Formula & Symmetry & Method & ΔH$_{mix}$ relative to FeTe$_{2}$ (Pnnm) and FeSe$_{2}$ (Pnnm) [meV per atom] \\
\hline
Fe$_{2}$Te$_{3}$Se & Pm, #6 & DFT (r2SCAN) & 31.49 \\